## ScCoSi2 (#62)
r2SCAN results
calculated energy gap: 0.00 eV

## C14H12MnN6O6 (#14)
r2SCAN+rVV10 shifted to the HSE06 gap results
index of refraction at 589 nm for light polarized 5° from the c-axis: 1.71
refractive index along the b axis at 589 nm: 1.83
refractive index at 589 nm for light polarized almost perpendicular to the bc plane: 2.03

## YbCuSi (#194)
r2SCAN results
n(Si 3p) per atom summed over filled states: 3.2
occupied Si 3p band center relative to the Fermi level: -2.30 eV

## LiBiSn2Se4 (#10)
r2SCAN+rVV10 results
reflection dip wavelength λ_dip: 490 nm
reflectivity at the bottom of the spectral dip: 50 %

## Ce2CdZnAs2O2 (#115)
r2SCAN results
calculated energy gap: 0.26 eV

## La2Pd12As7 (#147)
r2SCAN results
n(As 4s) per atom summed over filled states: 1.6
occupied As 4s band center relative to the Fermi level: -11.93 eV
n(As 4p) per atom summed over filled states: 3.5
occupied As 4p band center relative to the Fermi level: -4.30 eV

## Ba4AsOTe (#63)
r2SCAN+rVV10 results
average Bader volume per Ba atom: 29.9 Å^3
average Bader volume per As atom: 49.2 Å^3
average Bader volume per O atom: 16.3 Å^3
average Bader volume per Te atom: 52.5 Å^3

## La6Pd13Cd4 (#229)
r2SCAN results
volume: 21.1 Å3/atom

## BaSbSe2F (#2)
r2SCAN+rVV10 results
Pugh's ratio B/G: 1.83
longitudinal elastic wave velocity (vl): 2.95 km s⁻¹
shear sound velocity: 1.66 km s⁻¹
Debye-averaged speed of sound: 1.85 km s⁻¹
TD: 183 K
minimum lattice thermal conductivity: 0.39 W/m-K

## BaMg2RhZn (#123)
r2SCAN results
L* value: 70
CIELAB red-green coordinate a*: -3
yellowness (b*): 4
C*: 5

## ordered MnAs0.5P0.5 (#51)
HSE06 results
calculated energy gap: 0.00 eV

## Tl2InPaS5 (#36)
r2SCAN+rVV10 results
n(Pa 6d) per atom summed over filled states: 2.7
n(Pa 5f) per atom summed over filled states: 1.6
occupied Pa 5f band center relative to the valence band maximum: -2.13 eV
n(S 3p) per atom summed over filled states: 4.5
occupied S 3p band center relative to the valence band maximum: -2.67 eV

## RbC6HO4Cl2·2H2O (#14)
r2SCAN+rVV10 results
n(O 2p) per atom summed over filled states: 4.7
occupied O 2p band center relative to the valence band maximum: -4.41 eV
n(Cl 3p) per atom summed over filled states: 5.0
occupied Cl 3p band center relative to the valence band maximum: -3.66 eV

## TiNi2In5 (#139)
r2SCAN results
volume: 18.1 Å3/atom

## ThPuP2 (#166)
r2SCAN results
ε″ (interband, 3 eV): 7.9
ε″ (interband, 5 eV): 9.5

## SrCaCuSb2 (#36)
r2SCAN+rVV10 results
C_abs/V of a small sphere in water (400–700 nm): 8.2 μm²/μm³
C_abs/V of a small sphere in water (700–1350 nm): 12 μm²/μm³